* BaPrAgSe2S (Cmcm, orthorhombic): r2SCAN+rVV10 shifted to the HSE06 gap RI (long-wavelength limit) 2.54, ε_inf 6.48, index of refraction at 589 nm 2.75, birefringence in the long-wavelength limit 0.058, Δn at 589 nm 0.085, optical absorption edge at 1 μm⁻¹ (direct transitions only) 2.56 eV
* Li2MnTi2S6 (C2/m, monoclinic): r2SCAN shifted to the HSE06 gap RI (long-wavelength limit) 3.29, ε_inf 10.8, index of refraction at 589 nm 3.19, birefringence in the long-wavelength limit 1.031, Δn at 589 nm 0.641, optical absorption edge at 1 μm⁻¹ (direct transitions only) 1.08 eV
* K2CdBrCl3 (Immm, orthorhombic): r2SCAN+rVV10 shifted to the HSE06 gap RI (long-wavelength limit) 1.67, ε_inf 2.79, index of refraction at 589 nm 1.70, birefringence in the long-wavelength limit 0.026, Δn at 589 nm 0.030, Abbe number V_d 34
* zircon-type LaPO4: r2SCAN shifted to the HSE06 gap RI (long-wavelength limit) 1.72, ε_inf 2.95, index of refraction at 589 nm 1.73, birefringence in the long-wavelength limit 0.073, Δn at 589 nm 0.076, Abbe number V_d 69 [experimental value: LaPO4 (monazite, P21/c): refractive index = 1.84 (at 589 nm, greatest principal value)]
* BiAuO2 (C2/m): r2SCAN shifted to the HSE06 gap + SOC RI (long-wavelength limit) 2.52, ε_inf 6.36, index of refraction at 589 nm 2.75, birefringence in the long-wavelength limit 0.169, Δn at 589 nm 0.238, optical absorption edge at 1 μm⁻¹ (direct transitions only) 2.29 eV
* Y2PoO2 (I4/mmm): r2SCAN shifted to the HSE06 gap RI (long-wavelength limit) 2.69, ε_inf 7.26, index of refraction at 589 nm 3.05, birefringence in the long-wavelength limit 0.351, Δn at 589 nm 0.651, optical absorption edge at 1 μm⁻¹ (direct transitions only) 2.39 eV
* YNiF5 (C2/c, monoclinic): r2SCAN+U shifted to the HSE06 gap RI (long-wavelength limit) 1.48, ε_inf 2.19, index of refraction at 589 nm 1.49, birefringence in the long-wavelength limit 0.022, Δn at 589 nm 0.023, Abbe number V_d 79
* Pa6UN12 (R-3): r2SCAN shifted to the HSE06 gap RI (long-wavelength limit) 2.93, ε_inf 8.61, index of refraction at 589 nm 3.17, birefringence in the long-wavelength limit 0.047, Δn at 589 nm 0.056, Abbe number V_d 9.6
* C8H20BiCuI5N (P-1, triclinic): r2SCAN shifted to the HSE06 gap + SOC RI (long-wavelength limit) 2.06, ε_inf 4.26, index of refraction at 589 nm 2.29, birefringence in the long-wavelength limit 0.095, Δn at 589 nm 0.265, optical absorption edge at 1 μm⁻¹ (direct transitions only) 2.26 eV
* KBe2F5 (C2): r2SCAN shifted to the HSE06 gap RI (long-wavelength limit) 1.34, ε_inf 1.80, index of refraction at 589 nm 1.35, birefringence in the long-wavelength limit 0.002, Δn at 589 nm 0.002, Abbe number V_d 140
* NaTi2(PO4)3 (R-3c): r2SCAN shifted to the HSE06 gap RI (long-wavelength limit) 1.81, ε_inf 3.26, index of refraction at 589 nm 1.85, birefringence in the long-wavelength limit 0.006, Δn at 589 nm 0.005, Abbe number V_d 23
* CaAt2 (P-3m1, trigonal): r2SCAN+rVV10 shifted to the HSE06 gap RI (long-wavelength limit) 2.10, ε_inf 4.42, index of refraction at 589 nm 2.19, birefringence in the long-wavelength limit 0.009, Δn at 589 nm 0.013, Abbe number V_d 17
* K4CuGe2O7 (P-1): r2SCAN shifted to the HSE06 gap RI (long-wavelength limit) 1.59, ε_inf 2.53, index of refraction at 589 nm 1.61, birefringence in the long-wavelength limit 0.086, Δn at 589 nm 0.096, Abbe number V_d 43
* Ca2Mg2CuP3 (P63/mmc, hexagonal): r2SCAN shifted to the HSE06 gap RI (long-wavelength limit) 2.83, ε_inf 8.01, index of refraction at 589 nm 3.25, birefringence in the long-wavelength limit 0.081, Δn at 589 nm 0.233, optical absorption edge at 1 μm⁻¹ (direct transitions only) 2.27 eV
* NaLiHgO2 (P3m1, trigonal): r2SCAN shifted to the HSE06 gap RI (long-wavelength limit) 2.23, ε_inf 4.99, index of refraction at 589 nm 2.40, birefringence in the long-wavelength limit 0.229, Δn at 589 nm 0.698, optical absorption edge at 1 μm⁻¹ (direct transitions only) 1.43 eV
* KAgCl2 (Cmcm): r2SCAN+rVV10 shifted to the HSE06 gap RI (long-wavelength limit) 1.74, ε_inf 3.03, index of refraction at 589 nm 1.77, birefringence in the long-wavelength limit 0.045, Δn at 589 nm 0.046, Abbe number V_d 30